DFT results

When the reaction Ru(chd)(CO)3* → Ru(cyclo[CH2CHCHCHCHCH])(CO)3* + H* on Ru(0001) precovered with 7.5 O per nm² (1.59 nm² cell, chd: 1,3-cyclohexadiene) is calculated with harmonic transition-state theory on r2SCAN+rVV10//rev-vdW-DF2 (remark: the same calculation in rev-vdW-DF2 missed its lab check on clean surfaces' barriers; may be too fast, as any rise to the separated fragments isn't counted), the decadic logarithm of the forward rate coefficient in s⁻¹ at 200 °C is 4.4, the decadic logarithm of the forward rate coefficient in s⁻¹ at 300 °C is 6.2, the decadic logarithm of the forward rate coefficient in s⁻¹ at 400 °C is 7.5 and the base-10 logarithm of the reaction probability per incident gas molecule at 300 °C, if not blocked by the layer is 0.0.

When Ca5Pd2 (space group C2/c) (crystal structure from r²SCAN, cell edges b, c, a in order of increasing length) is calculated with r2SCAN + Boltzmann transport with a constant mean free path (remark: this method missed its lab check; the bands' parts of the mean Hall coefficient nearly cancel, so unequal scattering could change even its sign), the direction-averaged ordinary low-field Hall coefficient RH at 295 K (negative for electrons) is -3.54 ×10⁻¹⁰ m³/C.

When the mean line of the regular Si atoms inside the amorphous SiO2 in a stack of nitrided SiO2/Si(001) is calculated with PBEsol on HSE06 geometries (remark: one small model of the interface; the frozen core made Si's shifts 12% too large in test molecules), the σ of the initial-state Si 2p core-level shifts over atoms is 0.15 eV.

When a Cu atom occupying a Si lattice site in quartz (SiO2) (space group P3_221) (charge -2, spin 1/2, about C2 symmetry, nucleus: Cu with 4 O at 1.87 to 1.93 Å, part of the defect and with the most spin) is calculated with DD-PBE0 on HSE06 geometries (remark: transition-metal guests' couplings missed their lab check; much of the isotropic part may be the PAW potential's error; the orbital term is left out, and may be large), the ⁶³Cu isotropic hyperfine constant is -228 MHz.

We ran PBEsol ΔSCF on r2SCAN+rVV10 geometries on a C atom (in C2H5Ga; bonded to 3 H and C) of reacted GaEt3 (split into C2H5Ga (on Rh) and 2 × C2H5 (on Rh)) on clean Rh(111) surface (adsorption density 1.01 nm⁻²) (remark: not checked against measurements; other products may be lower; the hole is probably overscreened in this small cell; a charge-transfer final state, so the main line may lie higher) and found that its ΔBE (C 1s, adsorbate-free surface WF added) vs. C bonded to 3 H and C in TEGa gas is -0.28 eV.

When gaseous CF3NO (name: trifluoronitrosomethane) is calculated with PBE0-D3(BJ)//ωB97X-D3(BJ) (remark: this method's mean absolute error is over its lab check's limit), the EA_ad is 1.87 eV.

When wurtzite Ga0.75Sc0.25N doped with 16.7% Al on the cation sites (σ = 0, single SQS configuration, Ga28Sc12Al8N48) is calculated with DFT (r2SCAN) (remark: the same calculation in r2SCAN+rVV10 missed its lab check), the εxx^∞ (x ⊥ c) is 5.45 and the optical dielectric constant along the c-axis is 5.61.

When wurtzite AlN with Li on 8.33% of the cation sites and P on 8.33% of the cation sites (stress-free, one quasi-random Al40Li4P4N48 cell) is calculated with r2SCAN+rVV10, the effective coordination number (ECN) of N is 3.6 and the mean N bond length is 1.847 Å.

We ran DFT (r2SCAN) on polar o-ZrO2 with 12.5% of the cations replaced by Y and 3.12% of the O sites left vacant as compensation ((111) film, εxx = εyy = +2%, single SQS cell (Zr28Y4O62)) (remark: not checked against measurements; the polar phase is strongly distorted; a more distorted form of the stress-free polar phase is lower; linear only in small fields) and found that its tr(ε^S)/3 (static, relative) is 33.9, its static dielectric constant normal to the film at fixed strain is 32.2, its static dielectric constant along the long a axis at fixed strain is 22.6, its static dielectric constant along b at fixed strain is 31.3 and its static dielectric constant parallel to the polarization axis c at constant strain is 48.0.

When the reaction of adsorbed IrCl3 with adsorbed H to give adsorbed IrCl2 and HCl on silicon-terminated IrSi(011) (lattice constants b < a < c) is calculated with harmonic transition-state theory on r2SCAN+rVV10//rev-vdW-DF2 (remark: the same calculation in rev-vdW-DF2 missed its lab check on barriers; a lower path, on which other bonds change too, may exist), the lg(k_rev/s⁻¹) at 300 °C, site-normalised, unit coverages is 7.3.

We ran scalar-relativistic r2SCAN on the isolated neutral Ni–Zr diatomic system (zero of energy at infinitely separated atoms, lowest electronic state obtained) (remark: not checked against measurements) and found that its pair potential V(r) at r = 0.25 Å is 11328.9 eV, its pair potential V(r) at r = 0.3 Å is 7328.7 eV, its pair potential V(r) at r = 0.35 Å is 4888.8 eV, its pair potential V(r) at r = 0.4 Å is 3408.1 eV, its pair potential V(r) at r = 0.45 Å is 2431.6 eV and its pair potential V(r) at r = 0.5 Å is 1772.7 eV.

We ran r2SCAN-D4//ωB97X-D3(BJ) on the gas-phase dissociative ionization e⁻ + Ga(CH2Ph)Cl2 → Ga(CH2Ph)Cl + Cl⁺ + 2 e⁻ (remark: not checked against measurements) and found that its 0 K thermochemical threshold energy is 17.24 eV.

When the protonolysis channel of the gas-phase TiCl4 + HN(CH3)2 reaction leading to Ti(N(CH3)2)Cl3 + HCl is calculated with ωB97M-V//ωB97X-D3(BJ) (remark: this method missed its lab check on activation energies), the H(TS) − H(separated reactants) at 298 K on the singlet (S = 0) surface is 46.2 kJ/mol.

When an In atom (neighbours O at 2.06, 2.06, 2.07, 2.08 and 2.58 Å; nearest metal Zn at 3.00 Å; 3.68 Å from the defect) at an O vacancy holding two H (charge +1; as two H on metals; the missing O was bonded to 1 In and 3 Zn; nearest metals Zn at 1.8 Å, Zn at 1.9 Å, Zn at 2.1 Å, In at 2.6 Å and Ga at 3.2 Å) in amorphous indium gallium zinc oxide with an atomic ratio of In:Ga:Zn = 1:1:4 is calculated with LAK on r2SCAN geometries (remark: a learned potential made the glass; the isotropic part lacks core polarization; this form is never the stable one in HSE06), the Fermi contact term for ¹¹⁵In is -32.4 MHz, the smallest-magnitude principal value of the ¹¹⁵In hyperfine tensor is -30.0 MHz, the ¹¹⁵In HFCC (intermediate-magnitude principal component) is -33.3 MHz and the A_max(¹¹⁵In) (hyperfine principal value of largest magnitude) is -34.1 MHz.

When the gas-phase reaction WBr5 → WBr4 + Br is calculated with a collision-limit estimate on ωB97M(2)//PBE0-D3(BJ) with Lindemann falloff (remark: not checked against measurements; spin-orbit coupling is treated only roughly), the common logarithm of an upper bound to k in s⁻¹ at 300 °C, N2 bath gas at 100 Pa is -2.3.

We ran transition-state theory on r2SCAN+rVV10 on the etch step (*Si)GeH2(OH) + HF(g) → *SiH + GeH2F(OH)(g) (HF breaking the last Ge-Si back bond) on Si(111), with one H on each top Si atom (1.15 nm² cell) (remark: this method missed its lab check on barriers) and found that its log10 of the rate per vacant site in s⁻¹ for barrier crossing from the gas phase, 1 Torr and 25 °C is -19.6, its log10 of the rate per vacant site in s⁻¹ for barrier crossing from the gas phase, 1 Torr and 250 °C is -10.0, its log10 of the rate per vacant site in s⁻¹ for barrier crossing from the gas phase, 1 Torr and 600 °C is -4.9, its log10 k (k in s⁻¹) at 25 °C, starting from the adsorbed state is -18.2, its log10 k (k in s⁻¹) at 250 °C, starting from the adsorbed state is -5.0 and its log10 k (k in s⁻¹) at 600 °C, starting from the adsorbed state is 2.0.

We ran r2SCAN + spin-orbit coupling on Ta3Ru5B2 (space group P4/mbm) (at the r2SCAN equilibrium geometry) and found that its areal ballistic conductance for transport normal to the (001) plane is 0.342 ×10¹⁵ S/m², its areal ballistic conductance for transport normal to the (100) plane is 0.0516 ×10¹⁵ S/m², its areal ballistic conductance for transport normal to the (110) plane is 0.0572 ×10¹⁵ S/m², its areal ballistic conductance for transport normal to the (101) plane is 0.326 ×10¹⁵ S/m² and its areal ballistic conductance for transport normal to the (111) plane is 0.312 ×10¹⁵ S/m².

When the reaction AlBr* + F* + SiBr4(g) → AlBr2* + SiFBr3(g) at a top Al atom (originally bonded to 2 O and 2 F) on amorphous Al2O3 with 7.2×10¹⁴ F atoms/cm² (1.11 nm² surface cell) is calculated with HSE06-D3(BJ)//r2SCAN+rVV10 (remark: not checked against measurements; a state may be metastable; one patch of a glass that a learned potential made; the surface is metastable, as it has a lower form), the reaction energy of the ligand's uptake is -0.24 eV.

When interstitial molecular O2 in amorphous InGaZnO4 quenched at 3 K/ps (EF = E_CBM, with respect to O2(g), site bordering a void, geometry at charge 0: spin-triplet O2, both O atoms without metal bonds) is calculated with HSE06 (relaxed in HSE06) (remark: a learned potential made the glass; not checked against measurements, and a related check on crystals missed; without dispersion; one site in one model), the formation energy at charge 0 is 0.78 eV, the formation energy at charge -1 is 0.32 eV and the formation energy at charge -2 is 0.16 eV.

We ran DFT (PBEsol) on Sc substituting for Al at the coincidence interface of Al3Sc(111) with O-terminated α-quartz SiO2(0001) (one antisite atom per 0.87 nm², matched at 3:4 surface cells, rotated by 30°, SiO2 strained by 1.7% and 1.7%) (remark: not checked against measurements; an idealized interface, with no sites tried inside the SiO2; the partner has distorted; a lower structure may exist) and found that its E_seg,min (from a substitutional site in bulk Al3Sc, negative if bound) is -1.89 eV.

We ran RPBE//rev-vdW-DF2 on COOH(ads) → CO(ads) + OH(ads) on mixed-terminated (Co/Si) CoSi(100) (remark: not checked against measurements) and found that its ΔE_rxn (species adsorbed separately) is -1.27 eV.

We ran HSE06+rVV10 on r2SCAN+rVV10 geometries on one W adatom on free-standing monolayer 1H-MoS2 with one Mo replaced by Nb (remark: the same calculation in r2SCAN+rVV10 missed its lab check; a lower state that displaces an atom of the sheet isn't counted) and found that its binding energy at the global-minimum site with respect to the free atom, positive if bound is 4.27 eV and its energy relative to an adatom on the pristine sheet at its deepest site is -2.43 eV.

When gaseous SnO⁻ (doublet, anion of: tin monoxide) is calculated with ωB97X-D3(BJ), the Hirshfeld charge of the tin atom is -0.36 e, the Hirshfeld charge of the oxygen atom is -0.64 e, the Hirshfeld Nα − Nβ for the Sn atom is 0.84 and the Hirshfeld Nα − Nβ for the O atom is 0.16.

We ran harmonic transition-state theory on rev-vdW-DF2 on the decomposition of adsorbed Al(acac) to adsorbed Al and adsorbed acac on the (111) surface of nickel (acac: acetylacetonate) (remark: this method missed its lab check on barriers) and found that its decadic logarithm of the forward rate coefficient in s⁻¹ at 200 °C is -5.8, its decadic logarithm of the forward rate coefficient in s⁻¹ at 300 °C is -2.8, its decadic logarithm of the forward rate coefficient in s⁻¹ at 400 °C is -0.7 and its lg(k_rev/s⁻¹) at 300 °C, site-normalised, unit coverages is 11.1.

We ran HSE06 on r2SCAN+rVV10 geometries on an unsupported 6-cation-layer (011) slab cleaved from ferroelectric o-HfO2 (Pca21) (c as the polar axis, unpassivated) (remark: not checked against measurements; it may have no barrier to the lower form; only metastable; the k-mesh can miss a band edge) and found that its electron affinity from the bulk CBM at the positive polar surface is 0.51 eV and its electron affinity E_vac − EC (bulk EC, surface with negative bound polarization charge) is 1.91 eV.

When the B–H complex (B_Ge–H_i) in diamond-cubic Ge (space group Fd-3m) (using measured cell parameters, net charge 0) is calculated with DFT (r2SCAN) (remark: such values missed their lab check; one k-point can split like atoms by about 0.3 eV), the initial-state Ge 2p core-level binding energy shift relative to the pristine crystal, averaged over 3 atoms at 2.4 Å from the defect center (lower value of 2 inequivalent site types at that distance) is -0.10 eV, the Ge 2p BE shift vs. defect-free bulk in the initial-state approximation (single atom 2.4 Å from the defect centre, higher-valued of 2 environments at this distance) is 0.66 eV, the initial-state contribution to the Ge 2p XPS binding-energy shift from the pristine crystal, averaged over 3 atoms 3.8 Å from the defect centre is 0.11 eV, the initial-state contribution to the Ge 2p XPS binding-energy shift from the pristine crystal, averaged over 4 atoms 3.9 Å from the defect centre is -0.01 eV and the initial-state contribution to the Ge 2p XPS binding-energy shift from the pristine crystal, averaged over 3 atoms 4.3 Å from the defect centre is -0.08 eV.

When a Cu interstitial in ZrC (space group Fm-3m) is calculated with DFT (r2SCAN), the Bader charge on Cu is 0.11 e, the magnetic moment on the Cu atom is 0.0 μ_B, the relaxation volume ΔV_rel is 15.6 Å³, the closest Cu-C contact is 2.06 Å and the closest Cu-Zr contact is 2.31 Å.

We ran r2SCAN+rVV10 on a free-standing (-111) film of 6 cation layers cut from monoclinic (P21/c) HfO2 (2×1 cell, bare, doped with 1 Si for Hf per 87 Å² cell, dopants in the second cation layer) (remark: not checked against measurements; the k-mesh can miss a band edge) and found that its vacuum level on the side nearer the dopants minus the valence band edge energy is 6.80 eV, its ionization energy I of the face farther from the dopants is 6.85 eV, its electron affinity (EA) at the face closest to the dopants is 2.59 eV, its surface electron affinity on the side of the slab furthest from the dopant atoms is 2.64 eV and its computed band gap (counting any surface states) is 4.21 eV.

When the formation of [GeH3]⁻ together with rearranged [NiPr2]⁺ by electron impact on GeH3(NiPr2)(g) is calculated with r2SCAN-D4//ωB97X-D3(BJ) (remark: not checked against measurements), the 0 K thermochemical threshold energy is 6.30 eV.

When the reaction Si2H6(g) → SiH3* + SiH3* (dissociative adsorption; SiH3 goes to the Si atom and SiH3 to the Sn atom) at the two atoms of one dimer (bare Si and bare Sn) on otherwise H-passivated Si(001)-2×1 surface (2.36 nm² surface cell) is calculated with HSE06-D3(BJ)//r2SCAN+rVV10 (remark: not checked against measurements; one fragment hasn't reached its own site; other bonds change too), the product energy referenced to the separated reactants is -0.78 eV.

When the gas-phase reaction Al(CH3)BrCl → AlCl + CH3Br is calculated with transition-state theory on PBE0-D3(BJ) with Lindemann falloff (remark: the same calculation in ωB97M-V missed its lab check on main-group rates), the log10 of the first-order rate constant in s⁻¹ at 300 °C under 100 Pa of N2 is -23.4.

When P42/nmc-phase Hf0.5Zr0.5O2 whose cation sites are 6.25% Y and whose O sites are 1.56% vacant, the vacancies compensating the dopant (in-plane cell vectors of the polar phase's (111) plane scaled by -2% biaxial strain, own orientation of lowest energy, one special quasi-random Hf15Zr15Y2O63 cell) is calculated with DFT (PBEsol) (remark: not checked against measurements; the tetragonal cell is distorted, and is tetragonal only on average), the shortest lattice parameter of the pseudocubic cell is 5.075 Å, the intermediate axis length of the pseudocubic unit cell is 5.077 Å and the longest pseudocubic lattice parameter is 5.186 Å.